Formula & Symmetry & Case & Theory & Remark & Result \\
\hline
Al5Ni2 & P6_3/mmc, hexagonal & Pt incorporated on the Ni sublattice (9-fold site), 1 out of 8 & optB88-vdW & doubtful: it includes the strain energy of another functional's geometry & substitution energy -0.66 eV \\
GaIn2AlSe4 & I222, orthorhombic & - & DFT-PBEsol & - & calculated band gap 0.00 eV \\